Within HSE06 with spin-orbit coupling, Cs2SrCdBiAs (Pbam) is found to have a valley splitting at the valence band maximum (HSE06) of 0.000 meV, a HSE06 Rashba fraction of the CBM spin texture of 0.00 % and a Rashba contribution to the spin texture at the valence band edge (HSE06) of 0.00 %.

cesium magnesium cadmium bromide (Cs2MgCdBr6) (Fm-3m) was studied in HSE06, where its calculated direct gap Eg^dir equals 2.86 eV.